Within DFT (r2SCAN), interstitial N in a heterostructure of amorphous ZrO₂ between TiN(001) electrodes carrying 5.2 extra O per square nanometre (0.9 Å from the outermost electrode layer at interface 1, areal density 8.6×10¹³ cm⁻²) (remark: one site in one model) is found to have an electrons donated by the defect to the electrode (Bader) of -0.94, a length of the N atom's shortest bond, to N of 1.400 Å and a Bader charge on N of -1.01 e.